Simulation summary

| compound | space group | system | method | remark | result |
|---|---|---|---|---|---|
| Ge4STe3 | Pm | -1% uniaxial strain along [001] | rev-vdW-DF2 | doubtful: the gap is so narrow that the bands may be inverted | electron effective mass 0.17 m₀ |
| Nb3Ga2 | P4/mbm | - | PET-OMat-S (machine-learned potential) | - | ΔHf -0.36 eV/atom |
| CdHgTe2 | P3m1 | biaxial ε∥ = +0.5%, (0001) plane | DFT-LDA | - | lowest optical phonon frequency at Γ (imaginary shown as negative) 22.55 1/cm |
| Ge2Sb4SeTe7 | Cm | -2.4% [010] uniaxial strain, lateral dimensions fixed | r²SCAN+rVV10 | - | E(ε) − E(0) 4.765 meV/atom; uniaxial stress (tension positive) -2.135 GPa |
| Mn2CuCdSb2 | R3m | - | DFT (PBEsol) | - | density of states within about 0.2 eV of the Fermi energy 0.514 states/eV per atom; spin polarization near the Fermi level -23.81 %; largest atomic spin magnetic moment 3.838 μB |
| VRuNb2O8 | Immm | biaxial ε∥ = +2%, (001) plane | MACE-MPA-0 (machine-learned potential) | - | E(ε) − E(0) 13.07 meV/atom; average of the two in-plane principal stresses (tension taken as positive) 8.819 GPa |
| Zr2Sn2S7Se | P3m1 | - | r²SCAN+D3(BJ) | - | lattice constant a 3.679 angstrom; lattice parameter c 23.86 angstrom; volumetric mass density 4.293 g/cm³; ⟨dNN⟩ 2.577 angstrom; distance from selenium to the closest atom in its first coordination shell 2.683 angstrom; maximum distance from Se to its first-shell neighbors 2.683 angstrom |
| WMoSeTe3 | P3m1 | biaxial ε∥ = -1%, (0001) plane | rev-vdW-DF2 | - | volume per atom 23.7 A^3/atom |
| Rb2KInF6 | Fm-3m | - | HSE06@PBE | - | calculated energy gap 7.51 eV |
| Cd3S2Se | P-3m1 | biaxial ε∥ = +1%, (10-10) plane | r2SCAN meta-GGA | - | calculated energy gap 0.15 eV |
| Mg4Se3Te | P3m1 | - | WC | - | calculated energy gap 1.59 eV |
| BiSbS3 | R3m | - | r²SCAN+D3(BJ) | - | volumetric mass density 5.643 g/cm³; ⟨dNN⟩ 2.731 angstrom; lattice constant a 3.948 angstrom; lattice parameter c 27.92 angstrom; average first-shell bond length around the S site 2.808 angstrom |
| CdZn3S4 | P3m1 | under biaxial strain of +2% in the (0001) plane, other dimensions fixed | PW91 | - | directionally averaged hole effective mass (harmonic mean) 0.453 m₀ |
| CdSeMoO6 | P-421m | - | rev-vdW-DF2 | - | ΔHf -1.51 eV/atom |
| Mg3Zn2O5 | R-3m | - | DFT (PBEsol) | - | ΔHf -2.25 eV/atom |
| PbCdSe2 | P3m1 | - | DFT-LDA | - | directionally averaged hole effective mass (harmonic mean) 0.714 m₀ |